Calculated properties

Within r2SCAN+rVV10, Au(111) bonded to SnO2-terminated cubic perovskite-type BaSnO₃(001) (remark: this method failed a lab check: a work of adhesion's change between two substrates) is found to have an interface separation energy of 1.12 J m⁻², an adhesion work (no more than twice the surface energy of the metal) of 1.12 J m⁻² and a contact angle of 95 degrees.
Within r2SCAN+rVV10, NbFeSb(110) (F4̄3m) on LaOF(100) (P4/nmm) is found to have a work of separation per unit area of 1.72 J m⁻², a shortest film–substrate distance of 2.00 angstrom and an interface dipole of 2.23 eV.
La₂BiO₂(101) (I4/mmm) on GaP(100) (F4̄3m) was studied in r2SCAN+rVV10, where its shortest film–substrate distance equals 1.91 angstrom and its interface dipole equals -2.92 eV.
Fm-3m Cu(100) on I4mm Pb2ZrTiO6(110) [perovskite (100)] was studied in r2SCAN+rVV10, where its shortest film–substrate distance equals 2.06 angstrom and its interface dipole equals 1.58 eV.
Within r2SCAN+rVV10, Mg₂Ge(110) (Fm3̄m) on CdS(101̄0) (P6₃mc) is found to have a work of separation per unit area of 0.77 J m⁻², a shortest film–substrate distance of 2.46 angstrom and an interface dipole of -1.24 eV.
Within r2SCAN+rVV10, AcH₂(111) (Fm3̄m) on Si₂N₂O(110) (Cmc2₁) is found to have a shortest film–substrate distance of 1.55 angstrom and an interface dipole of -1.97 eV.
Within r2SCAN+rVV10, Cu₂GeTe₃(121) (Imm2) on FePt(101) (P4/mmm) is found to have a work of separation per unit area of 1.76 J m⁻², a shortest film–substrate distance of 2.43 angstrom and a work function of Cu₂GeTe₃ minus that of FePt of -0.37 eV.
Within r2SCAN with hybrid band edges, amorphous Ta1O2.14N0.24 on Ga2AsSb (remark: a learned potential made the glass; this method failed its lab check) is found to have a conduction-band offset ΔEc (barrier for electrons) of 1.394 eV and a valence-band offset ΔEv (barrier for holes) of 2.983 eV.
Within DFT (r2SCAN), the largely disordered Mg₃Mo/Al₂O₃ interface (remark: a learned potential made the glass) is found to have a Φm,vac (separated metal slab) of 3.593 eV and an unrelaxed W_sep of 2.518 J m⁻².
the Ga₀.₈Zr₀.₂O₁.₆/4H-SiC heterojunction was studied in r2SCAN with hybrid band edges (remark: a learned potential made the glass), where its valence-band offset ΔEv (barrier for holes) equals 2.303 eV.
CoGa3 on GaN(000-1) was studied in DFT (r2SCAN), where its interfacial energy equals 1.22 J m⁻².
the Hf₀.₉Ta₀.₁O₁.₄₉N₀.₃₇/GaN heterojunction was studied in DFT (r2SCAN) (remark: a learned potential made the glass), where its insulator mass density ρ equals 9.158 g cm⁻³ and its ε_inf (insulator) equals 4.715.
Ag(001) bonded to lithium niobate-type LiTaO₃(101̄0) was studied in r2SCAN+rVV10 (remark: this method failed a lab check: a work of adhesion's change between two substrates), where its interface separation energy equals 0.67 J m⁻², its adhesion work (no more than twice the surface energy of the metal) equals 0.67 J m⁻² and its contact angle equals 119 degrees.
Fm-3m TaC(100) on Im-3m Mo(100) was studied in r2SCAN+rVV10, where its work of separation per unit area equals 5.76 J m⁻², its shortest film–substrate distance equals 2.08 angstrom and its work function of TaC minus that of Mo equals -0.25 eV.
Within r2SCAN with HSE06 band edges, the largely disordered TaY/Al₂O₃ interface, interfacial oxygen 2 nm⁻² (remark: a learned potential made the glass; doubtful) is found to have a hole Schottky barrier of 5.257 eV.
Ge₂ON₂(010) (Cmc2₁) on PbSe(100) (Fm3̄m) was studied in r2SCAN+rVV10, where its work of separation per unit area equals 0.89 J m⁻², its shortest film–substrate distance equals 2.28 angstrom and its interface dipole equals 1.39 eV.
the crystalline NbSc/Al₂O₃ interface, interfacial oxygen 4.5 nm⁻² was studied in DFT (r2SCAN) (remark: a learned potential made the glass; this method failed its lab check), where its WF_eff equals 3.481 eV.
the crystalline Ni₃Ti/HfSiO₄ interface, interfacial oxygen 7 nm⁻² was studied in DFT (r2SCAN) (remark: a learned potential made the glass), where its Φm,vac (separated metal slab) equals 4.505 eV and its unrelaxed W_sep equals 2.218 J m⁻².
Within DFT (r2SCAN), Rh3Te2 on 6H-SiC(0001) is found to have an interfacial energy of 0.73 J m⁻².
the Al₀.₅Si₀.₅O₁.₀₇N₀.₄₆/4H-SiC heterojunction was studied in dielectric-dependent PBE0 (remark: a learned potential made the glass), where its calculated insulator band gap equals 6.415 eV.
the InGaAs₂(112) (P4̄m2) [zincblende (110)]/AlGaAs₂(100) (P4̄m2) [zincblende (110)] heterointerface, fit 3 was studied in r2SCAN+rVV10 with HSE06 band edges (remark: not checked against measurements), where its valence band offset (InGaAs₂ relative to AlGaAs₂) equals 0.41 eV and its conduction band offset (InGaAs₂ relative to AlGaAs₂) equals -0.78 eV.
bilayer NaSnPO3F(OH) was studied in r2SCAN+rVV10, where its separation energy per unit area equals 0.566 J m⁻², its interlayer shear stiffness equals 30.8 GPa/nm and its interlayer distance between facing atomic planes equals 0.217 angstrom.
Sc in place of Al, Ga or In at the interface of In0.5Al0.5As on In0.5Ga0.5As(001) (0.72×10¹⁴ per cm²) was studied in DFT (r2SCAN), where its bulk-to-interface segregation energy ΔE_seg (In₀.₅Ga₀.₅As bulk reference) equals -0.02 eV, its bulk-to-interface segregation energy ΔE_seg (In₀.₅Al₀.₅As bulk reference) equals -0.03 eV and its shift of the VBO and CBO (In₀.₅Al₀.₅As − In₀.₅Ga₀.₅As) equals 0.01 eV.
HfO₂(111) (Fm3̄m) on La₂O₃(0001) (P3̄m1) was studied in r2SCAN+rVV10, where its work of separation per unit area equals 1.19 J m⁻², its shortest film–substrate distance equals 2.01 angstrom and its interface dipole equals 0.42 eV.